Simulation summary

According to r2SCAN on HSE06 geometries, the Mg_B–Va_N center in h-boron nitride (experimental lattice parameters, q = +1, S = 1/2, approximately Cs symmetry) has a total spin-up minus spin-down population of the B atoms of 0.03 electrons, a total spin-up minus spin-down population of the Mg atoms of 0.00 electrons and a total spin-up minus spin-down population of the N atoms of 0.97 electrons.